First-principles data

r2SCAN meta-GGA gives a film of VSi2 on Si(111), with Ir segregation a specific interfacial energy of 1.04 J/m2.
r2SCAN meta-GGA predicts that a film of Nb6C5 on Si(111) has a specific interfacial energy of 1.23 J/m2.
r2SCAN meta-GGA gives BaSi on α-Ga2O3(0001) a specific interfacial energy of -4.76 J/m2.
r2SCAN meta-GGA predicts that a film of α-FeSi2 on AlSb(110) has a specific interfacial energy of 1.92 J/m2.
r2SCAN meta-GGA predicts that a film of Hf2Ga3 on AlGaSb2(110) has a specific interfacial energy of 1.02 J/m2.
r2SCAN meta-GGA gives a film of Pb on AlGaAs2(110) a specific interfacial energy of 0.62 J/m2.
r2SCAN meta-GGA gives a film of Hf2Cu on Si(001) a specific interfacial energy of -0.11 J/m2.
r2SCAN meta-GGA predicts that a film of Nb4N5 on BP(110) has a specific interfacial energy of 2.21 J/m2.
r2SCAN meta-GGA gives Ti2Pd3 on Ga2AsSb(001) a specific interfacial energy of 0.35 J/m2.
r2SCAN meta-GGA predicts that a film of ReSi on Si(110), with Sc segregation has a specific interfacial energy of 0.79 J/m2.
r2SCAN meta-GGA gives a film of Sc3CoC4 on Si(111) a specific interfacial energy of 0.37 J/m2.
r2SCAN meta-GGA gives a film of V2C on O-terminated diamond(111) a specific interfacial energy of -3.25 J/m2.
r2SCAN meta-GGA predicts that a film of Rh2Si on AlN(000-1) has a specific interfacial energy of 2.14 J/m2.
r2SCAN meta-GGA gives ScAg on InAs(110) a specific interfacial energy of -0.95 J/m2.
r2SCAN meta-GGA gives a film of TiN on diamond(111) a specific interfacial energy of 3.59 J/m2.
r2SCAN meta-GGA predicts that a film of Rh2Si on InGaAs2(001) has a specific interfacial energy of 1.00 J/m2.
r2SCAN meta-GGA gives Rh3Te2 on Si(001) a specific interfacial energy of -0.99 J/m2.
r2SCAN meta-GGA gives a film of TiNi2Ga on diamond(001) a specific interfacial energy of 4.08 J/m2.
r2SCAN meta-GGA predicts that PtAl2 on GaN(000-1) has a specific interfacial energy of 0.47 J/m2.
r2SCAN meta-GGA predicts that a film of Gd on Si(111) has a specific interfacial energy of -1.72 J/m2.
r2SCAN meta-GGA gives a film of TaNi2 on 6H-SiC(000-1) a specific interfacial energy of 1.64 J/m2.
r2SCAN meta-GGA gives a film of Tb on 6H-SiC(0001) a specific interfacial energy of 0.93 J/m2.
r2SCAN meta-GGA gives a film of Ru2Si on Si(001), with Mo segregation a specific interfacial energy of -0.08 J/m2.
r2SCAN meta-GGA predicts that a film of Ti2N on Ga2AsSb(110) has a specific interfacial energy of 1.04 J/m2.
r2SCAN meta-GGA gives a film of Sr on BeTe(110) a specific interfacial energy of -2.32 J/m2.
r2SCAN meta-GGA predicts that CaGe on Ge(001) has a specific interfacial energy of 0.63 J/m2.
r2SCAN meta-GGA gives a film of ZrOs2 on β-Ga2O3(-201) a specific interfacial energy of -1.06 J/m2.
r2SCAN meta-GGA gives ZrGe2 on SiGe(110) a specific interfacial energy of 1.17 J/m2.
r2SCAN meta-GGA predicts that a film of YIn3 on AlN(0001) has a specific interfacial energy of 1.64 J/m2.
r2SCAN meta-GGA predicts that a film of Sc3Si5 on Ge(110) has a specific interfacial energy of 0.09 J/m2.
r2SCAN meta-GGA gives a film of Ir2Si on Si(001), with In segregation a specific interfacial energy of 0.07 J/m2.
r2SCAN meta-GGA predicts that In on InP(110) has a specific interfacial energy of 0.41 J/m2.